Formula & Space group & Case & Method & Result \\
\hline
YNi$_{2}$Zn$_{4}$ & - & thin (100)-oriented layer, about 10 Å thick, orientation given in the ordered crystal's axes, with magnesium in place of the outermost zinc & hybrid DFT (HSE06) & N(E) within ~0.2 eV of E$_{F}$ 0.493 states/eV per atom \\
Zr$_{4}$CoAg & P4/mmm & - & hybrid DFT (HSE06) & N(E) within ~0.2 eV of E$_{F}$ 0.410 states/eV per atom; degree of spin polarisation around E$_{F}$ -23.15 %; highest spin moment of any atom 1.700 Bohr magnetons \\
ZrIrAs & P-6m2 & - & DFT (LDA) & N(E) within ~0.2 eV of E$_{F}$ 0.226 states/eV per atom; average Fermi velocity 4.471 10⁵ m/s \\
ZrAu$_{2}$ & I4/mmm & (100) surface plane, 3.5 Å thick film & BEEF-vdW & N(E) within ~0.2 eV of E$_{F}$ 1.064 states/eV per atom \\
MoNiCu & P-6m2 & (11-20) surface plane, 4.1 Å thick film & DFT (LDA) & N(E) within ~0.2 eV of E$_{F}$ 1.355 states/eV per atom \\
Ti$_{2}$IrRh & Cmcm & (001) surface plane, 6.4 Å thick film & hybrid DFT (HSE06) & N(E) within ~0.2 eV of E$_{F}$ 0.600 states/eV per atom \\
Sr$_{3}$AgIn & Cmcm & - & hybrid DFT (HSE06) & N(E) within ~0.2 eV of E$_{F}$ 0.710 states/eV per atom \\
Tm$_{2}$Ni$_{2}$Al & Immm & - & DFT-PBEsol & N(E) within ~0.2 eV of E$_{F}$ 3.961 states/eV per atom; degree of spin polarisation around E$_{F}$ -82.98 %; highest spin moment of any atom 1.355 Bohr magnetons \\
Ni3AuSb8 & R-3 & (0001) surface, 7.3 Å film & DFT (r2SCAN) & N(E) within ~0.2 eV of E$_{F}$ 0.773 states/eV per atom \\
Cr$_{2}$C & R-3m & (11-20) surface plane, 4.1 Å thick film & HSE03 & N(E) within ~0.2 eV of E$_{F}$ 0.744 states/eV per atom \\
TiNb$_{2}$CN$_{2}$ & I4/mmm & - & rev-vdW-DF2 & N(E) within ~0.2 eV of E$_{F}$ 0.351 states/eV per atom \\
ZrMoSi & Pnma & (010) surface plane, 3.5 Å thick film & DFT-PBEsol & N(E) within ~0.2 eV of E$_{F}$ 0.817 states/eV per atom \\